Q: What does DFT (LDA) give for monoclinic Se$_8$SnTi$_2$Zr (P2) (remark: doubtful: it includes the strain energy of another functional's geometry)?
A: The ΔE$_{mix}$ vs. P2/m ZrSn$_3$Se$_8$ and P2/m ZrTi$_3$Se$_8$ is 31.53 meV atom⁻¹.